DFT results

According to PBE, a (10-10) slab of rhombohedral AuMg5 (space group #155) (9.3 Å thick layer) (remark: doubtful) has a density of states within about 0.2 eV of the Fermi level of 0.403 states/eV per atom. At the LDA level, a two-dimensional (2D) nanosheet of trigonal WTiNaO4 (space group #156) (number of layers: 2) shows a density of states within about 0.2 eV of the Fermi level of 0.471 states/eV per atom, a spin polarisation near the Fermi level of 27.43 % and a largest spin moment on one atom of 0.557 μB.